Calculated properties

Task: estimate the rev-vdW-DF2 result for moncheite (PtTe$_{2}$) (remark: doubtful).
Answer: average electron speed at the Fermi level 5.267 10⁵ m/s

Q: What does r²SCAN give for hexagonal Ba1 Y2 Zr1 (space group P-6m2) (+1% uniaxial strain along [1-100]) (remark: doubtful)?
A: The average electron speed at the Fermi level is 2.680 10⁵ m/s.

Task: estimate the GGA-PBEsol result for hexagonal As1 Br1 Fe2 (space group P-6m2) (at 10 GPa).
Answer: average electron speed at the Fermi level 2.267 10⁵ m/s and maximum local spin moment 1.819 Bohr magnetons

Task: estimate the GGA-PBE result for rhombohedral Gd1 O2 Y1 (space group R3m) (-2% biaxial strain in the (0001) plane).
Answer: average electron speed at the Fermi level 1.729 10⁵ m/s, maximum local spin moment 6.903 Bohr magnetons, energy relative to the unstrained structure 9.025 meV/atom and half-trace of the in-plane stress tensor (compression negative) -4.058 GPa

Q: What does GGA-PBEsol give for L1₂-ordered Pt$_{3}$Ag (remark: doubtful)?
A: The average electron speed at the Fermi level is 4.036 10⁵ m/s.

Task: estimate the GGA-PBE result for monoclinic In1 Sb1 (space group C2/m) (remark: doubtful).
Answer: average electron speed at the Fermi level 10.47 10⁵ m/s

Task: estimate the vdW-DF-C09 result for trigonal Se1 Te1 Zr1 (space group P3m1) (on the lattice of PtSeTe).
Answer: average electron speed at the Fermi level 4.103 10⁵ m/s

Q: What does LDA give for hexagonal Co1 Se1 (space group P6$_{3}$/mmc) (remark: doubtful)?
A: The average electron speed at the Fermi level is 3.287 10⁵ m/s.